Calculated properties

| Compound | Symmetry | System | measured | Theory | Result |
|---|---|---|---|---|---|
| Cu2CoSe3 | P-3m1 | - | - | r2SCAN+rVV10 | calculated density 6.59 g/cc; decomposition energy (negative if stable) 76 meV/atom; E_coh per atom 3.78 eV atom⁻¹; total density of states (TDOS) at E_F 0.34 per eV per atom |
| Co1 Li1 Mn1 Rb1 Se3 | C2/m, no. 12 | - | - | r2SCAN meta-GGA | calculated density 3.93 g/cc; E_coh per atom 3.55 eV atom⁻¹ |
| ZrTiAs2Te2 | Pmmm | - | - | r2SCAN+rVV10 | calculated density 7.01 g/cc; decomposition energy (negative if stable) 8 meV/atom; E_coh per atom 4.58 eV atom⁻¹; total density of states (TDOS) at E_F 0.16 per eV per atom |
| Au2SnMoS6 | P-1 | - | - | r2SCAN+rVV10 | calculated density 6.23 g/cc; decomposition energy (negative if stable) 83 meV/atom; E_coh per atom 3.96 eV atom⁻¹ |
| O3 Ru2 | C2/c, no. 15 | - | - | r2SCAN meta-GGA | calculated density 7.99 g/cc; E_coh per atom 5.17 eV atom⁻¹; total density of states (TDOS) at E_F 0.104 per eV per atom |
| In2AlN2 | P42/mmc | - | - | r2SCAN meta-GGA | calculated density 5.19 g/cc; decomposition energy (negative if stable) 350 meV/atom; E_coh per atom 3.94 eV atom⁻¹; total density of states (TDOS) at E_F 0.26 per eV per atom |
| Be1 O1 Si3 | P1, no. 1 | - | - | r2SCAN meta-GGA | calculated density 2.40 g/cc; E_coh per atom 5.02 eV atom⁻¹; total density of states (TDOS) at E_F 0.066 per eV per atom |
| MgCO3·5H2O | P-1 | - | - | r2SCAN+rVV10 | calculated density 1.92 g/cc; decomposition energy (negative if stable) 18 meV/atom; E_coh per atom 4.13 eV atom⁻¹ |
| Al1 In1 Mn8 Mo2 Nb2 Sn2 | P4/mmm, no. 123 | - | - | r2SCAN+rVV10 | calculated density 7.87 g/cc; decomposition energy (negative if stable) 58 meV/atom; E_coh per atom 4.24 eV atom⁻¹; total density of states (TDOS) at E_F 0.44 per eV per atom |
| TlAuS2 | P4/mbm | - | - | r2SCAN meta-GGA | calculated density 7.67 g/cc; decomposition energy (negative if stable) 12 meV/atom; E_coh per atom 3.10 eV atom⁻¹ |
| N2 W1 Zr1 | C2/m, no. 12 | - | - | r2SCAN meta-GGA | calculated density 11.36 g/cc; E_coh per atom 6.99 eV atom⁻¹; total density of states (TDOS) at E_F 0.36 per eV per atom |
| Ga1 Hg1 I1 Se1 Te1 | Cm, no. 8 | - | - | r2SCAN+rVV10 | calculated density 6.32 g/cc; E_coh per atom 2.50 eV atom⁻¹ |
| Sr1 Te2 Zn1 | Pmn21, no. 31 | - | - | r2SCAN meta-GGA | calculated density 5.09 g/cc; decomposition energy (negative if stable) 37 meV/atom; E_coh per atom 3.22 eV atom⁻¹ |
| Mn1 Ni1 O2 | Pmma, no. 51 | - | - | r2SCAN+U | calculated density 6.02 g/cc |
| Ga2 Mo4 Ti1 | Pmmm, no. 47 | - | - | r2SCAN meta-GGA | calculated density 8.95 g/cc; decomposition energy (negative if stable) 29 meV/atom; E_coh per atom 4.95 eV atom⁻¹; total density of states (TDOS) at E_F 0.55 per eV per atom |
| AuGeNbO5 | Pca21 | - | - | r2SCAN meta-GGA | calculated density 8.03 g/cc; decomposition energy (negative if stable) 87 meV/atom; E_coh per atom 5.37 eV atom⁻¹ |
| Fe1 Ga2 S5 | Pmn21, no. 31 | - | - | r2SCAN+rVV10 | calculated density 3.94 g/cc; E_coh per atom 3.88 eV atom⁻¹ |
| Cs6 S1 Te2 | I4/mmm, no. 139 | - | - | r2SCAN+rVV10 | calculated density 3.78 g/cc; decomposition energy (negative if stable) 33 meV/atom; E_coh per atom 2.65 eV atom⁻¹ |
| Si6 Sn1 | C2/m, no. 12 | - | - | r2SCAN meta-GGA | calculated density 3.11 g/cc; decomposition energy (negative if stable) 48 meV/atom; E_coh per atom 4.42 eV atom⁻¹; total density of states (TDOS) at E_F 0.07 per eV per atom |
| Co2 Pd2 Sn3 Zr3 | I-4m2, no. 119 | - | - | r2SCAN meta-GGA | calculated density 8.36 g/cc; decomposition energy (negative if stable) 45 meV/atom; E_coh per atom 5.08 eV atom⁻¹; total density of states (TDOS) at E_F 0.17 per eV per atom |
| SrMg3In | Pmma | - | - | r2SCAN meta-GGA | calculated density 3.31 g/cc; decomposition energy (negative if stable) 3 meV/atom; E_coh per atom 2.12 eV atom⁻¹; total density of states (TDOS) at E_F 0.34 per eV per atom |
| Co3 Fe1 Ni2 | P-62m, no. 189 | - | - | r2SCAN meta-GGA | calculated density 8.98 g/cc; decomposition energy (negative if stable) 76 meV/atom; E_coh per atom 4.71 eV atom⁻¹; total density of states (TDOS) at E_F 0.79 per eV per atom |
| Ga2 N4 Si1 Zn1 | Pc, no. 7 | - | - | r2SCAN meta-GGA | calculated density 5.55 g/cc; decomposition energy (negative if stable) 17 meV/atom; E_coh per atom 4.66 eV atom⁻¹ |
| Cu3In2Sb4 | P3 | - | - | r2SCAN+rVV10 | calculated density 6.53 g/cc; decomposition energy (negative if stable) 43 meV/atom; E_coh per atom 3.25 eV atom⁻¹; total density of states (TDOS) at E_F 0.16 per eV per atom |
| NbWMn6 | P4/mmm | - | - | r2SCAN meta-GGA | calculated density 8.50 g/cc; decomposition energy (negative if stable) 131 meV/atom; E_coh per atom 4.11 eV atom⁻¹; total density of states (TDOS) at E_F 0.71 per eV per atom |
| Co3 Nb1 P2 | Amm2, no. 38 | - | - | r2SCAN+rVV10 | calculated density 7.89 g/cc; decomposition energy (negative if stable) -7 meV/atom; E_coh per atom 5.51 eV atom⁻¹; total density of states (TDOS) at E_F 0.32 per eV per atom |
| O5 Ta1 Y2 | P-1, no. 2 | - | - | r2SCAN meta-GGA | calculated density 6.41 g/cc; E_coh per atom 7.20 eV atom⁻¹ |
| Ga6 Ni5 | Immm, no. 71 | - | - | r2SCAN meta-GGA | calculated density 8.51 g/cc; E_coh per atom 4.03 eV atom⁻¹; total density of states (TDOS) at E_F 0.398 per eV per atom |
| Bi2 Mo1 O5 | P1, no. 1 | - | - | r2SCAN+rVV10 | calculated density 8.16 g/cc; decomposition energy (negative if stable) 61 meV/atom; E_coh per atom 4.83 eV atom⁻¹; total density of states (TDOS) at E_F 0.05 per eV per atom |
| Nb4 Si1 | R-3c, no. 167 | no spin | Nb4 Si1 (phase not stated): density = 8.01 g/cm³ (pycnometric) | r2SCAN meta-GGA | calculated density 7.86 g/cc; E_coh per atom 6.43 eV atom⁻¹; total density of states (TDOS) at E_F 0.834 per eV per atom |
| Co3 In3 P4 | Pmn21, no. 31 | - | - | r2SCAN+rVV10 | calculated density 6.59 g/cc; decomposition energy (negative if stable) 53 meV/atom; E_coh per atom 4.04 eV atom⁻¹; total density of states (TDOS) at E_F 0.34 per eV per atom |
| α-MnO2 | - | - | density = 4230 kg/m³, or 4.23 g/cm³ (cryptomelane, α) | r2SCAN+U | calculated density 4.27 g/cc; decomposition energy (negative if stable) 8 meV/atom |